At the r²SCAN level, the Ni_{Si} defect in ZnAg2SiO4 in Pc (1 out of 4) shows a net spin magnetization integrated over the cell of 4 Bohr magnetons and a largest atomic spin magnetic moment of 1.964 Bohr magnetons. According to HSE, a (001) surface slab of Ni2Nb (around 11 Å in thickness, indices relative to the ordered structure's axes, outermost Nb exchanged for V) has an electronic DOS in a window of about ±0.2 eV centered on the Fermi energy of 0.490 states/eV per atom.